At the DFT (PBEsol) level, ordered Mo0.75W0.25 (Fm-3m) shows a vL (polycrystal) of 6.104 km s⁻¹, an isotropic aggregate VS of 3.260 km s⁻¹ and a θD from the mean sound velocity of 435.5 K.
At the PBEsol on HSE06 bands with spin–orbit coupling level, rutile SnO2 (P42/mnm) shows an electron mobility (directional average, 300 K) of 338.8 cm²/(V s), an ab-plane electron mobility μe at T = 300 K of 290.9 cm²/(V s), an electron mobility μe in the c direction at 300 K of 434.6 cm²/(V s), a directionally averaged electron mobility in the plane of the applied strain at T = 300 K of 290.9 cm²/(V s) and an out-of-plane electron mobility at 300 K under in-plane strain of 434.6 cm²/(V s). In experiments on it, the electron mobility is 240 cm²/(V s) (rutile, highest reported, undoped), the electron mobility is 260 cm²/(V s) (approximate) and the electron mobility is 260 cm²/(V s).
According to DFT-LDA, MoRuTi2 (P4/mmm) has an atomic volume of 14.3 Å³ per atom.
At the MACE-MPA-0 (machine-learned potential) level, IrRhAl2 (P4/mmm) shows a min. optical phonon freq. at Γ (imag. as negative) of 128.7 cm-1.